First-principles data

orthorhombic Ho₆Ni₂Sn [Immm, no. 71] by r2SCAN → 5p-projected electron count per Sn site in the occupied bands 3.1, Sn 5p-band center vs. E_F (occupied states) -2.52 eV
tetragonal NaLaCu₂F₈ [I422, no. 97] by r2SCAN+U → 2p-projected electron count per F site in the occupied bands 5.6, centroid of the occupied F 2p PDOS (E_VBM = 0) -2.16 eV
triclinic Li₃Cr₂TiO₆ [P-1, no. 2] by r2SCAN+U → 3d-projected electron count per Cr site in the occupied bands 4.1, centroid of the occupied Cr 3d PDOS (E_VBM = 0) -3.93 eV, 3d-projected electron count per Ti site in the occupied bands 2.2, centroid of the occupied Ti 3d PDOS (E_VBM = 0) -3.67 eV, 2p-projected electron count per O site in the occupied bands 5.1, centroid of the occupied O 2p PDOS (E_VBM = 0) -5.15 eV
CuOsF7 [Imma] by r2SCAN+U → 3d-projected electron count per Cu site in the occupied bands 9.1, centroid of the occupied Cu 3d PDOS (E_VBM = 0) -3.75 eV, 5d-projected electron count per Os site in the occupied bands 5.0, centroid of the occupied Os 5d PDOS (E_VBM = 0) -4.37 eV, 2p-projected electron count per F site in the occupied bands 5.5, centroid of the occupied F 2p PDOS (E_VBM = 0) -4.09 eV
triclinic C₂₂H₁₆CuN₁₀O₆ [P-1, no. 2] by r2SCAN+rVV10 → 2p-projected electron count per N site in the occupied bands 2.8, centroid of the occupied N 2p PDOS (E_VBM = 0) -5.68 eV, 1s-projected electron count per H site in the occupied bands 0.7, centroid of the occupied H 1s PDOS (E_VBM = 0) -6.26 eV
monoclinic Ca₂GaTcO₆ [P2₁/c, no. 14] by r2SCAN → 2p-projected electron count per O site in the occupied bands 5.1, O 2p-band center vs. E_F (occupied states) -3.64 eV
cubic Ba₂ScIrO₆ [Fm-3m, no. 225] by r2SCAN → 2p-projected electron count per O site in the occupied bands 5.1, O 2p-band center vs. E_F (occupied states) -3.55 eV
tetragonal La₃MgZn₂ [P4/mmm, no. 123] by r2SCAN → 5d-projected electron count per La site in the occupied bands 2.7, La 5d-band center vs. E_F (occupied states) -1.36 eV, 4f-projected electron count per La site in the occupied bands 0.1, La 4f-band center vs. E_F (occupied states) -0.83 eV, 3d-projected electron count per Zn site in the occupied bands 9.9, Zn 3d-band center vs. E_F (occupied states) -7.13 eV
tetragonal SrPdAgSi₂ [I-4m2, no. 119] by r2SCAN → 4d-projected electron count per Pd site in the occupied bands 9.4, Pd 4d-band center vs. E_F (occupied states) -3.30 eV, 4d-projected electron count per Ag site in the occupied bands 9.7, Ag 4d-band center vs. E_F (occupied states) -5.54 eV, 3p-projected electron count per Si site in the occupied bands 3.3, Si 3p-band center vs. E_F (occupied states) -2.94 eV
orthorhombic Ba₂FeS₃ [Pnma, no. 62] by r2SCAN+rVV10 → 5p-projected electron count per Ba site in the occupied bands 6.0, centroid of the occupied Ba 5p PDOS (E_VBM = 0) -13.14 eV, 3d-projected electron count per Fe site in the occupied bands 6.4, centroid of the occupied Fe 3d PDOS (E_VBM = 0) -3.27 eV, 3p-projected electron count per S site in the occupied bands 5.3, centroid of the occupied S 3p PDOS (E_VBM = 0) -3.02 eV
ScHfPt2 [Cmcm] by r2SCAN → 3d-projected electron count per Sc site in the occupied bands 1.8, Sc 3d-band center vs. E_F (occupied states) -3.18 eV, 5d-projected electron count per Hf site in the occupied bands 2.9, Hf 5d-band center vs. E_F (occupied states) -3.18 eV, 5d-projected electron count per Pt site in the occupied bands 8.9, Pt 5d-band center vs. E_F (occupied states) -4.20 eV
triclinic C₁₅H₁₄N₂OSe [P-1, no. 2] by r2SCAN+rVV10 → 2p-projected electron count per C site in the occupied bands 2.7, centroid of the occupied C 2p PDOS (E_VBM = 0) -6.06 eV, 1s-projected electron count per H site in the occupied bands 0.6, centroid of the occupied H 1s PDOS (E_VBM = 0) -6.71 eV, 2p-projected electron count per O site in the occupied bands 4.1, centroid of the occupied O 2p PDOS (E_VBM = 0) -5.73 eV